Crystal, Case, Theory, Remark, Result
gas-phase release of a singly charged fluorine cation from BFCl⁺ to form BCl, -, ωB97M-V//ωB97X-D3(BJ), not checked against measurements, ΔE of dissociation at 0 K 15.00 eV
InGaZnO4 (R3m) containing 1.4×10²¹ cm⁻³ of Zr_In defects (11.1% of In sites), "gallium and zinc occupying different crystal layers, neutral dopant superlattice, r2SCAN cell parameters of the undoped host, SOC excluded", DFT-r2SCAN, not checked against measurements, "relative band velocity at EF (doped/undoped, with the dopant-array band-folding correction) 0.97; retained spectral weight (unfolded band, Fermi surface) 96 %; fraction of the band's weight on zirconium at the Fermi surface 1.1 %; wavefunction weight of the undoped band on the replaced atom at kF 3.0 %"
amorphous SiO2 with 4.1 Si-CH3 per nm², "reaction HfCl4 → HfCl3* + Cl*, 1.45 nm² cell", ωB97M-V//r²SCAN+rVV10, not checked against measurements; may include the release of crowding strain; one patch of a glass that a learned potential made; the slab may have a lower form, adsorbed-product state energy with respect to the isolated reactants -1.42 eV
amorphous In-Ga oxide (In:Ga = 3:1), "O atom (bonded to 3 In and 1 Ga; 2.88 Å from the defect) at interstitial H (charge -1; as H on metal; nearest metals In at 1.8 Å, In at 1.9 Å, Ga at 2.8 Å, Ga at 3.2 Å and In at 3.5 Å)", HSE06 on r²SCAN geometries, "such values missed their lab check; a learned potential made the glass; usually not the lowest form at this charge; the sign means little, as η is near 1", NQCC C_Q for ¹⁷O 2.47 MHz
wet-chemical scission of the organosilicate low-k model compound Si(OSiH3)2(CH3)–OSiH3 at its Si–O bond by two molecules of HF in aqueous medium, "1 M pre-complexed etchant, +3 explicit H2O, direct reaction, no adduct formed", r²SCAN-D4/SMD//B3LYP-D4, this method missed its lab check, "ΔG‡(25 °C, largest rise from reactants or any earlier minimum) 65.4 kJ mol⁻¹; per-bond log10 TST rate (rate in s⁻¹) for 1 M preassociated etchant at T = 25 °C 1.3"
amorphous Al2O3 surface bearing 7.2 OH groups per nm², "reaction O-H* + Mo(NtBu)2(NMe2)2 → O-Mo(NtBu)(NHtBu)(NMe2)2* (Mo(NtBu)2(NMe2)2 = bis(tert-butylimido)bis(dimethylamido)molybdenum), 2.22 nm² surface unit cell, gas-phase pressure of 10 Pa", transition-state theory on ωB97M-V//r²SCAN+rVV10, "r2SCAN+rVV10 missed its lab check on sticking probabilities; a lower path may exist; a proton moves first, over the path's highest saddle; includes a surface proton's move; one patch of a glass that a learned potential made; the slab has a lower form", log10(k/s⁻¹) from the adsorbed state at 250 °C 12.7
bare monoclinic ZrO2(-111), "recoil ejection of O from the surface, kick along the outward normal to the O atom, which has 3 O-Zr bonds to the surface and lies 0.45 Å below the highest atom, 1.33 nm² cell at 0 K, one trajectory after a recoil of 10.53 eV", r²SCAN molecular dynamics, -, restoring force on the oxygen atom at t = 4.86 fs 3.94 eV/Å; restoring force on the oxygen atom at t = 10.25 fs 5.44 eV/Å; restoring force on the oxygen atom at t = 15.64 fs 4.92 eV/Å; restoring force on the oxygen atom at t = 23.83 fs 1.71 eV/Å; restoring force on the oxygen atom at t = 33.71 fs 1.26 eV/Å; restoring force on the oxygen atom at t = 43.21 fs 0.91 eV/Å
Ti(CH3CH(CH3)O)(CH3C(CH3)O) adsorbed on Al-terminated γ-TiAl(110), -, r²SCAN+rVV10//rev-vdW-DF2, the same calculation in rev-vdW-DF2 missed its lab check; the energy of spin polarization is rev-vdW-DF2's; the slab's lower magnetic state isn't used, "formation energy referenced to solid Ti and gas-phase CH4, H2O and H2 1.49 eV"